Task: estimate the r2SCAN molecular dynamics result for one impact of a neutral 25 eV Ar atom on hydroxylated monoclinic HfO2(-111), with 2.3 terminal OH and 2.3 bridging OH per nm², after adding 3.1 HF per nm² (normal incidence, impact parameters 0.31 Å to Hf (2.1 Å deep) and 1.68 Å to O (1.6 Å deep), slab at 0 K, depth measured from the topmost host atom, positive inward) (remark: one trajectory, not a mean).
Answer: kinetic energy of the substrate at t = 1.2 fs 0.00 eV, kinetic energy of the substrate at t = 7.1 fs 0.00 eV, kinetic energy of the substrate at t = 13 fs 0.00 eV, kinetic energy of the substrate at t = 18.9 fs 0.01 eV, kinetic energy of the substrate at t = 26.1 fs 0.42 eV and kinetic energy of the substrate at t = 30.1 fs 3.07 eV

Q: What does r2SCAN molecular dynamics give for one impact of a neutral 25 eV H atom on clean amorphous InGaZnO4 surface (normal impact, aimed 0.1 Å from the top In atom, perpendicular distances of the path 1.69 Å to O level with the top and 0.10 Å to In 1.2 Å below the top, slab temperature 0 K, depth zero at the host's highest atom, positive into the slab, negative above) (remark: the pseudopotentials make the closest collision's repulsion too high; one trajectory, not a mean; a learned potential made the glass)?
A: The kinetic energy of the substrate at t = 0.1 fs is 0.00 eV, the kinetic energy of the substrate at t = 1 fs is 0.00 eV, the kinetic energy of the substrate at t = 1.9 fs is 0.00 eV, the kinetic energy of the substrate at t = 2.9 fs is 0.00 eV, the kinetic energy of the substrate at t = 3.8 fs is 0.02 eV and the kinetic energy of the substrate at t = 4.4 fs is 0.21 eV.

Q: What does r2SCAN molecular dynamics give for one impact of a neutral 50 eV Ar atom on freestanding 1L h-BN (incident at 75° from the normal, on a line that passes 1.75 Å from N at the top and 1.78 Å from B at the top, slab at 0 K, depths below the host's highest atom, negative above it) (remark: one trajectory, not a mean)?
A: The kinetic energy of the substrate at t = 0.8 fs is 0.00 eV, the kinetic energy of the substrate at t = 5 fs is 0.00 eV, the kinetic energy of the substrate at t = 9.2 fs is 0.00 eV, the kinetic energy of the substrate at t = 13.4 fs is 0.00 eV, the kinetic energy of the substrate at t = 17.6 fs is 0.00 eV and the kinetic energy of the substrate at t = 21.8 fs is 0.01 eV.

Q: What does r2SCAN molecular dynamics give for one impact of a neutral 15 eV Ar atom on Mo(110), with half a layer of O in threefold hollows (2×1) (incident along the normal, on a line that passes 0.97 Å from Mo 0.1 Å below the top and 1.70 Å from Mo at the top, slab at 0 K, depths below the host's highest atom, negative above it) (remark: one trajectory, not a mean)?
A: The kinetic energy of the substrate at t = 162.9 fs is 4.40 eV and the kinetic energy of the substrate at t = 288.9 fs is 3.19 eV.

Q: What does r2SCAN molecular dynamics give for one impact of a neutral 25 eV Ar atom on bare Si(100), with buckled dimers (p(2×2)) (incident at 75° from the normal, on a line that passes 1.56 Å from Si at the top and 1.55 Å from Si 0.7 Å below the top, slab at 0 K, depths below the host's highest atom, negative above it) (remark: one trajectory, not a mean)?
A: The kinetic energy of the substrate at t = 36.7 fs is 0.01 eV, the kinetic energy of the substrate at t = 42.7 fs is 0.05 eV, the kinetic energy of the substrate at t = 52.7 fs is 0.95 eV, the kinetic energy of the substrate at t = 74.8 fs is 3.41 eV, the kinetic energy of the substrate at t = 108.2 fs is 1.99 eV and the kinetic energy of the substrate at t = 141.3 fs is 2.50 eV.